Computed values

With r²SCAN+rVV10, we obtain for Ca8MgCd3As4Te6 (space group P3m1) a theoretical bandgap of 1.15 eV.